DFT results

Crystal; Symmetry; System; experimental value; Functional; Result
Co1 Pt1 Si2; Pmn2_1; -; -; AM05; volume 13 A^3/atom
ordered Mg0.25Cd0.25Zn0.5O; P3m1; (11-20)-plane biaxial strain: +2%, cell clamped out of plane; -; DFT-PBEsol; m_e* 0.15 m_0
Mn; Fm-3m; -; "Mn (I-43m): longitudinal speed of sound = 5.56 km/s (298 K); Mn (complex cubic, I-43m): transverse speed of sound = 3332 m/s (polycrystal); Mn (α, I-43m): Debye temperature = 418 K (0 K, calorimetric); Mn (α, complex cubic, I-43m): Poisson's ratio = 0.24"; DFT-r2SCAN; "elastic constant C44 190.1 GPa; ν_VRH 0.305; isotropic aggregate V_P 7.504 km s⁻¹; aggregate shear-wave velocity V_S 3.972 km s⁻¹; Debye temperature derived from elastic moduli 605.5 K"
C1 Cd3 S1; Pmmm; constrained to the Cd3CSe lattice; -; DFT-PBE; electronic DOS in a window of about ±0.2 eV centered on the Fermi energy 0.080 states/eV per atom